First-principles data

Compound; Symmetry; System; Functional; Remark; Result; experiment
Ba6SnNb4O18; R-3m; Nb on Sn's site, in the growth that favours it most; r²SCAN with HSE06 band edges; further charges may be stable; "defect formation energy ΔH_D,q (q = +1, E_F = E_V) -3.23 eV; defect formation energy ΔH_D,q (q = 0, E_F = E_V) 0.75 eV"; -
trigonal Sr2Ca4La; P3m1, No. 156; -; r2SCAN; -; "mean Bader charge on strontium atoms 0.48 e; mean Bader charge on lanthanum atoms -1.07 e"; -
orthorhombic Cu3AsSe2S2; Fmm2, No. 42; -; r2SCAN; -; "√⟨u²⟩ per Cartesian component for Cu at 0 K 0.052 angstrom; √⟨u²⟩ per Cartesian component for As at 0 K 0.041 angstrom; √⟨u²⟩ per Cartesian component for Se at 0 K 0.043 angstrom; √⟨u²⟩ per Cartesian component for S at 0 K 0.052 angstrom"; -
orthorhombic NdPt; Pnma, No. 62; -; r2SCAN; -; "V_zz(Pt) -16.8 ×10²¹ V/m²; η_Q(Pt) 0.88"; -
orthorhombic Ni6Rh5Cu; Cmmm, No. 65; -; r²SCAN + spin-orbit coupling; -; Cu orbital moment for magnetization along the c axis 0.002 Bohr magnetons; -
tetragonal BaFeIrP2; I-4m2, No. 119; -; r2SCAN; -; "V_zz(Ir) 15.9 ×10²¹ V/m²; η_Q(Ir) 0.06; unsigned quadrupole coupling constant (QCC) of Ir 315 MHz; highest-frequency Ir NQR line 157 MHz"; -
monoclinic Ba4PtIn; P21/m, No. 11; -; r2SCAN; -; "V_zz(Pt) 6.93 ×10²¹ V/m²; η_Q(Pt) 0.82"; -
monoclinic Cu2HgI3Br; Cm, No. 8; -; r²SCAN+rVV10; -; "V_zz(Hg) 11.1 ×10²¹ V/m²; η_Q(Hg) 0.49"; -
tetragonal Zr2Ir; I4/mcm, No. 140; -; r2SCAN; -; "V_zz(Ir) -15.5 ×10²¹ V/m²; η_Q(Ir) 0.00"; -
rhombohedral V3W3Al2; R32, No. 155; -; r²SCAN + spin-orbit coupling; -; "V orbital moment for magnetization along the c axis -0.025 Bohr magnetons; orbital magnetic moment of vanadium with spins along the a axis -0.023 Bohr magnetons"; -
cubic MgCd3Te4; P-43m, No. 215; Cd(i) defect, under the most favorable growth conditions for the defect; r²SCAN+rVV10 with HSE06 band edges; further charges may be stable; "defect formation energy ΔH_D,q (q = +2, E_F = E_V) -1.02 eV; defect formation energy ΔH_D,q (q = +1, E_F = E_V) 0.58 eV; defect formation energy ΔH_D,q (q = 0, E_F = E_V) 2.12 eV"; -
La2ScInO6; P21/c; holes; HSE06 + spin-orbit coupling; -; thermopower S with 1e+21 carriers/cm³ at room temperature 95 uV/K; -
cubic In8As7P; F-43m, No. 216; v(In) defect, atomic position 16e: 0.13, 0.13, 0.13; r²SCAN+rVV10 with HSE06 band edges; -; "E(+/3+) - E_VBM 0.06 eV; E_CBM - E(+/3+) 0.47 eV"; -
trirutile-type MgTa2O6; -; W(Ta) defect, under the most favorable growth conditions for the defect; r²SCAN with HSE06 band edges; -; "defect formation energy ΔH_D,q (q = +1, E_F = E_V) -2.74 eV; defect formation energy ΔH_D,q (q = 0, E_F = E_V) 0.67 eV; defect formation energy ΔH_D,q (q = -1, E_F = E_V) 4.52 eV; defect formation energy ΔH_D,q (q = -2, E_F = E_V) 8.50 eV; defect formation energy ΔH_D,q (q = -3, E_F = E_V) 12.88 eV"; -
trigonal NiAuSn2; P-3m1, No. 164; -; r2SCAN; -; "V_zz(Au) -23.8 ×10²¹ V/m²; η_Q(Au) 0.00"; -
orthorhombic FePt3; Pmmm, No. 47; -; r²SCAN + spin-orbit coupling; -; "μ_orb of Fe (spins ∥ b) 0.064 Bohr magnetons; Fe orbital moment for magnetization along the c axis 0.085 Bohr magnetons"; -
orthorhombic Ti2TaPt5; Ibam, No. 72; -; r2SCAN; -; η_Q(Ta) 0.41; -
monoclinic MoCoNi3; Cm, No. 8; -; r²SCAN + spin-orbit coupling; -; "orbital magnetic moment of molybdenum with spins along [0.07 0 1] 0.004 Bohr magnetons; orbital magnetic moment of cobalt with spins along [0.07 0 1] 0.068 Bohr magnetons; orbital magnetic moment of molybdenum with spins along [1 0 0.91] 0.005 Bohr magnetons; orbital magnetic moment of cobalt with spins along [1 0 0.91] 0.072 Bohr magnetons"; -
ZnO; P63mc; interstitial Zn, in the growth that favours it most; r²SCAN with HSE06 band edges; further charges may be stable; "defect formation energy ΔH_D,q (q = +2, E_F = E_V) -1.86 eV; defect formation energy ΔH_D,q (q = +1, E_F = E_V) 0.45 eV"; -
amorphous antimony-selenium-sulfur (15 at.% Sb, 51 at.% Se and 34 at.% S); -; -; r²SCAN with HSE06's shift; -; optical constant n at 1550 nm 2.520; -
orthorhombic TiCrSi; Pnma, No. 62; -; r²SCAN + spin-orbit coupling; -; "magnetic anisotropy energy density 0.055 MJ/m³; E_MCA 0.015 meV per magnetic atom"; -
BaPdRhO6; P312; -; r²SCAN + spin-orbit coupling; -; "Rh orbital moment for magnetization along the c axis 0.019 Bohr magnetons; Rh orbital moment for magnetization along [1 −1 0] 0.022 Bohr magnetons; O orbital moment for magnetization along [1 −1 0] 0.008 Bohr magnetons"; -
blue gold (AuIn2); -; -; MS2; -; "longitudinal sound speed 3.26 km/s; transverse elastic wave velocity 1.55 km/s; characteristic Debye temperature Θ 182 K"; Debye temperature = 187 K (CaF2 type, calorimetric, extrapolated to 0 K)
tetragonal PrAsSe; P4/nmm, No. 129; -; r2SCAN; -; formation energy per atom -1.65 eV/atom; -
tetragonal Cd5OS4; I-4m2, No. 119; Co(Cd) defect, 4e (0, 0, 0.22), under optimal growth conditions for forming this defect; r²SCAN with HSE06 band edges; further charges may be stable; ΔH_f (E_F = E_VBM + E_g/2) 0.44 eV; -
tetragonal KNaNdTaO5; P4/nmm, No. 129; W(Ta) defect; r²SCAN with HSE06 band edges; -; ZPL energy for hole capture by the 0 charge state 3.98 eV; -
orthorhombic Sr3Pd4Si4; Immm, No. 71; -; r2SCAN; -; daylight transmission at 10 nm thickness 42 %; -
V2CAs; P63/mmc; -; PBE0; -; formation energy per atom -0.63 eV/atom; -
rhombohedral Ca2NiRh; R3m, No. 160; -; r²SCAN + spin-orbit coupling; -; "magnetic anisotropy energy density 0.041 MJ/m³; E_MCA 0.013 meV per magnetic atom"; -
Sr5Bi2As; Pnma; -; r²SCAN+rVV10; -; "As 4p PDOS per atom integrated over occupied states 4.9; centre of gravity of the occupied As 4p states with respect to the top of the valence band -2.18 eV"; -
monoclinic AgHfO(PO4); C2/c, No. 15; -; r2SCAN; -; "rms displacement of Ag along the a axis at 298 K 0.177 angstrom; root mean square displacement (RMSD) of Ag along the crystallographic b axis at 298 K 0.078 angstrom; r.m.s. amplitude of thermal vibration of Ag along the c-axis at T = 298 K 0.241 angstrom; rms displacement of Hf along the a axis at 298 K 0.079 angstrom; root mean square displacement (RMSD) of Hf along the crystallographic b axis at 298 K 0.079 angstrom; r.m.s. amplitude of thermal vibration of Hf along the c-axis at T = 298 K 0.067 angstrom"; -
KLaP4O12; P21; at 300 K; r2SCAN; -; "lattice thermal conductivity κ_L 1.1 W/(m·K); κ_L (isotopically pure) 1.1 W/(m·K); lattice thermal conductivity κ_L for 100 nm grains 0.95 W/(m·K); lattice contribution to the thermal diffusivity 0.56 mm²/s; heat-capacity-weighted anharmonic linewidth (% of frequency) 3.0"; -